Simulation summary

When NbOBrI (C2) is calculated with PBE+D3(BJ) (remark: doubtful), the average electron effective mass is 0.63 m0. When W2CaBaO8 (I-4) is calculated with DFT-r2SCAN (remark: doubtful), the average electron effective mass is 2.12 m0. We ran r2SCAN+D3(BJ) on a two-dimensional (2D) nanosheet of NbSeSBr2 (C2/m) (N = 2 layers) and found that its average electron effective mass is 0.99 m0. When Pb4S2TeSe (Fmm2) is calculated with DFT-r2SCAN, the average electron effective mass is 0.17 m0. We ran PBE+D3(BJ) on ordered Mg0.5Zn0.5Cl2 (C2/m) and found that its average electron effective mass is 0.47 m0. When Al4InBN6 (Cm) is calculated with DFT-PBE, the average electron effective mass is 0.34 m0. When PbSnSi2S6 (R3) is calculated with DFT-PBEsol, the average electron effective mass is 0.68 m0. We ran DFT-PBEsol on ordered Al1.25In0.75O3 (P1) and found that its average electron effective mass is 0.28 m0. When B4P3N (P-43m) is calculated with DFT (LDA), the average electron effective mass is 0.45 m0. We ran PBEsol+D3(BJ) on a two-dimensional (2D) nanosheet of Bi2Te3 (R-3m) (N = 2 layers) and found that its average electron effective mass is 0.08 m0. We ran DFT-r2SCAN on In3AlSc2N6 (P2/m) and found that its average electron effective mass is 0.16 m0. We ran DFT (LDA) on a sheet of MnSb2F12 (P-1) (1 layer) and found that its average electron effective mass is 0.81 m0.